DFT results

tetragonal Zr₂RuIn in No. 123 by PBEsol -> lowest optical phonon frequency at Γ (imaginary shown as negative) 80.99 1/cm